| Formula | Space group | Theory | Density [g/cm³] | E_compound − E_competing phases [meV atom⁻¹] | Cohesive energy E_c [eV atom⁻¹] |
|---|---|---|---|---|---|
| strontium pyrotantalate (Sr2Ta2O7) | Cmcm | r²SCAN | 6.99 | -11 | 6.91 |